Calculated properties

compound & symmetry & case & functional & remark & formation energy [eV] \\
\hline
intermetallic Y$_{2}$ScAu$_{2}$ & #127 & neutral Sc vacancy defect (Vac$_{Sc}$), 30-atom cell, from the pure elements & MACE-MPA-0 (machine-learned potential) & - & 1.3 \\
indium gallium aluminum nitride (In$_{4}$GaAlN$_{6}$) & #143 & neutral N vacancy defect (Vac$_{N}$) (next to 1 Al and 3 In), 36-atom cell, from the pure elements & r2SCAN meta-GGA & - & 2.3 \\
LaAg2Zn10 & P-1 & neutral Zn vacancy (next to 2 Ag, 1 La and 11 Zn), 26-atom cell, from the pure elements & GGA-PBEsol & - & 1.1 \\
Sn6GeO8 & P63mc & neutral O vacancy (site 1 of 4), 30-atom cell, from the pure elements & r2SCAN meta-GGA & - & 4.0 \\
calcium copper tin oxide (CaCu$_{3}$Sn$_{4}$O$_{12}$) & #204 & neutral Cu vacancy defect (Vac$_{Cu}$), 40-atom cell, from the pure elements & GGA-PBEsol & - & 2.6 \\
cadmium indium selenide & #121 & neutral In on the Cd site (In$_{Cd}$), 28-atom cell, from the pure elements & SCAN+rVV10 & doubtful: it includes the strain energy of another functional's geometry & 0.8 \\
Cs2Ag2ZrS3Se & P1 & neutral Zr-on-Ag antisite (site 2 of 2), 36-atom cell, from the pure elements & r2SCAN meta-GGA & - & -0.2 \\
MnB$_{2}$TiO$_{6}$ & #148 & neutral interstitial Li atom (Li$_{i}$), 40-atom cell, from the pure elements & HSE06 hybrid DFT & doubtful: it includes the strain energy of another functional's geometry & 0.5 \\
CaRu$_{2}$BGe$_{2}$ & #123 & neutral Ca on the Ru site (Ca$_{Ru}$), 24-atom cell, from the pure elements & r2SCAN meta-GGA & - & 2.8 \\
tetragonal AlHfIr2Sr & #119 & neutral Hf-site vacancy (V_Hf), 25-atom host supercell, chemical potentials taken from the elemental phases & r2SCAN+SOC & doubtful: it includes the strain energy of another functional's geometry & 3.4 \\
YCu$_{2}$Sb$_{2}$S$_{2}$O$_{4}$ & #139 & neutral Sb on the Cu site (Sb$_{Cu}$), 44-atom cell, from the pure elements & PET-OMat-S (machine-learned potential) & doubtful: it includes the strain energy of another functional's geometry & 1.3 \\
tantalum iridium silicide (TaIrSi) & #62 & neutral Ir on the Si site (Ir$_{Si}$), 24-atom cell, from the pure elements & r2SCAN+SOC & doubtful: it includes the strain energy of another functional's geometry & 2.2 \\